Task: estimate the B3LYP-D4/C-PCM with 12 explicit outer waters result for aqueous [ScCl(H2O)7]²⁺ (square antiprismatic, singlet).
Answer: Sc–Cl bond length (avg.) 2.711 Å, mean Sc–O(aqua) distance 2.253 Å, hydrogen-bond number N$_{HB}$ (donor: solute, acceptor: outer waters) 9 and n$_{HB}$ accepted from outer-shell waters 2